Sn2C [I-4m2, No. 119] / r²SCAN / lowest optical phonon at the zone centre (negative if imaginary) -52.00 cm⁻¹
Si3C [C2/m, No. 12], +1.5% biaxial strain in the (001) plane, other dimensions held / PET-OMat-S (machine-learned potential) / lowest optical phonon at the zone centre (negative if imaginary) 98.07 cm⁻¹